First-principles data

Calculations on TiIrO4 (Pc) with r²SCAN yield a mean Bader atomic volume of titanium of 6.9 Å^3, a mean Bader atomic volume of iridium of 12.1 Å^3 and a mean Bader atomic volume of oxygen of 11.2 Å^3.
With r²SCAN, we obtain for Hf4TiRh3 (Pmmm, No. 47) a mean Bader atomic volume of hafnium of 15.2 Å^3, a mean Bader atomic volume of titanium of 13.6 Å^3 and a mean Bader atomic volume of rhodium of 22.4 Å^3.
Calculations on GaAtBr (P1, No. 1) with r2SCAN+rVV10 yield a mean Bader atomic volume of gallium of 18.6 Å^3, a mean Bader atomic volume of astatine of 53.9 Å^3 and a mean Bader atomic volume of bromine of 42.2 Å^3.
Calculations on Na2CuAs (Cmcm, No. 63) with r²SCAN yield a mean Bader atomic volume of sodium of 10.2 Å^3, a mean Bader atomic volume of copper of 22.9 Å^3 and a mean Bader atomic volume of arsenic of 39.5 Å^3.
Calculations on AgCuMgF6 (C2/c, No. 15) with r2SCAN+U yield a mean Bader atomic volume of silver of 15.7 Å^3, a mean Bader atomic volume of copper of 8.9 Å^3, a mean Bader atomic volume of magnesium of 4.5 Å^3 and a mean Bader atomic volume of fluorine of 13.9 Å^3.
With r²SCAN, we obtain for ordered Hf0.5Zr0.5Pd2Ga (P-6m2, No. 187) a mean Bader atomic volume of hafnium of 14.0 Å^3, a mean Bader atomic volume of zirconium of 14.1 Å^3, a mean Bader atomic volume of palladium of 19.5 Å^3 and a mean Bader atomic volume of gallium of 14.6 Å^3.
With r2SCAN+rVV10, we obtain for CrSnS3 (R-3) a mean Bader atomic volume of chromium of 9.7 Å^3, a mean Bader atomic volume of tin of 19.4 Å^3 and a mean Bader atomic volume of sulfur of 25.2 Å^3.
Calculations on Ba2Pt5Ag5 (Pmmm, No. 47) with r²SCAN yield a mean Bader atomic volume of barium of 24.0 Å^3, a mean Bader atomic volume of platinum of 22.0 Å^3 and a mean Bader atomic volume of silver of 17.7 Å^3.
With r²SCAN, we obtain for CoPt4Be (P4/mmm, No. 123) a mean Bader atomic volume of cobalt of 9.7 Å^3, a mean Bader atomic volume of platinum of 17.1 Å^3 and a mean Bader atomic volume of beryllium of 1.8 Å^3.
With r²SCAN, we obtain for Sc5Mo2C7 (Cmmm, No. 65) a mean Bader atomic volume of scandium of 10.2 Å^3, a mean Bader atomic volume of molybdenum of 16.2 Å^3 and a mean Bader atomic volume of carbon of 13.2 Å^3.
Calculations on LaCuZnGe2 (I-4m2, No. 119) with r²SCAN yield a mean Bader atomic volume of lanthanum of 22.1 Å^3, a mean Bader atomic volume of copper of 15.2 Å^3, a mean Bader atomic volume of zinc of 14.8 Å^3 and a mean Bader atomic volume of germanium of 21.0 Å^3.
With r2SCAN+rVV10, we obtain for CHAgO2 (Pccn, No. 56) a mean Bader atomic volume of silver of 18.8 Å^3, a mean Bader atomic volume of hydrogen of 5.3 Å^3, a mean Bader atomic volume of carbon of 5.5 Å^3 and a mean Bader atomic volume of oxygen of 13.6 Å^3.
With r²SCAN, we obtain for FeCo6Rh (Amm2, No. 38) a mean Bader atomic volume of iron of 10.6 Å^3, a mean Bader atomic volume of cobalt of 11.0 Å^3 and a mean Bader atomic volume of rhodium of 15.2 Å^3.
Calculations on Nb3V5 (Cmmm, No. 65) with r²SCAN yield a mean Bader atomic volume of niobium of 17.7 Å^3 and a mean Bader atomic volume of vanadium of 13.6 Å^3.
With r2SCAN+U, we obtain for Li3Cr3SiO8 (R-3m, No. 166) a mean Bader atomic volume of lithium of 2.9 Å^3, a mean Bader atomic volume of chromium of 7.7 Å^3, a mean Bader atomic volume of silicon of 2.5 Å^3 and a mean Bader atomic volume of oxygen of 12.7 Å^3.
Calculations on Mg2TcO4 (Imm2) with r²SCAN yield a mean Bader atomic volume of magnesium of 4.9 Å^3, a mean Bader atomic volume of technetium of 10.4 Å^3 and a mean Bader atomic volume of oxygen of 14.0 Å^3.
Calculations on MnFe2Ir5 (Pbam, No. 55) with r²SCAN yield a mean Bader atomic volume of manganese of 9.5 Å^3, a mean Bader atomic volume of iron of 9.4 Å^3 and a mean Bader atomic volume of iridium of 16.2 Å^3.
Calculations on ZrCu7In5 (Imm2, No. 44) with r²SCAN yield a mean Bader atomic volume of zirconium of 16.4 Å^3, a mean Bader atomic volume of copper of 13.8 Å^3 and a mean Bader atomic volume of indium of 19.3 Å^3.
Calculations on Ni6OF11 (Pm) with r2SCAN+U yield a mean Bader atomic volume of nickel of 8.7 Å^3, a mean Bader atomic volume of oxygen of 12.3 Å^3 and a mean Bader atomic volume of fluorine of 12.3 Å^3.
With r2SCAN+rVV10, we obtain for Sr2SnSe4 (P21/c, No. 14) a mean Bader atomic volume of strontium of 20.2 Å^3, a mean Bader atomic volume of tin of 20.2 Å^3 and a mean Bader atomic volume of selenium of 36.3 Å^3.
With r2SCAN+U, we obtain for Sr3Fe2AmO8 (P1) a mean Bader atomic volume of strontium of 16.4 Å^3, a mean Bader atomic volume of iron of 7.6 Å^3, a mean Bader atomic volume of americium of 16.6 Å^3 and a mean Bader atomic volume of oxygen of 13.9 Å^3.
With r²SCAN, we obtain for Ca4RuIr2 (C2/m) a mean Bader atomic volume of calcium of 14.9 Å^3, a mean Bader atomic volume of ruthenium of 31.7 Å^3 and a mean Bader atomic volume of iridium of 34.5 Å^3.
With r²SCAN, we obtain for Ba2AlSi (Amm2, No. 38) a mean Bader atomic volume of barium of 33.0 Å^3, a mean Bader atomic volume of aluminum of 30.4 Å^3 and a mean Bader atomic volume of silicon of 42.8 Å^3.
With r²SCAN, we obtain for SrAgZn2 (Pmn21, No. 31) a mean Bader atomic volume of strontium of 21.5 Å^3, a mean Bader atomic volume of silver of 26.0 Å^3 and a mean Bader atomic volume of zinc of 22.3 Å^3.